Computed values

Experiment gives HgGa2Se4 (I-4) a density of 6.1 g/cm³ (tetragonal). At the r2SCAN+rVV10 level, defect chalcopyrite HgGa$_2$Se$_4$ shows a calculated density of 6.10 g cm⁻³, an energy relative to competing phases of -28 meV per atom and an atomization energy per atom of 3.11 eV atom⁻¹.

At the r²SCAN level, the Pd-Au-Zn compound Pd$_2$AuZn in P4/mmm shows a calculated density of 12.94 g cm⁻³, an energy relative to competing phases of 47 meV per atom, an atomization energy per atom of 3.63 eV atom⁻¹ and a density of states at the Fermi level of 0.32 per eV per atom.

According to r²SCAN, BeSiAs2 in P-4m2 has a calculated density of 4.10 g cm⁻³, an energy relative to competing phases of 7 meV per atom and an atomization energy per atom of 3.83 eV atom⁻¹.

At the r²SCAN level, Mg2Ni9Ga6Al2 in R-3m shows a calculated density of 6.91 g cm⁻³, an energy relative to competing phases of 39 meV per atom, an atomization energy per atom of 4.06 eV atom⁻¹ and a density of states at the Fermi level of 0.39 per eV per atom.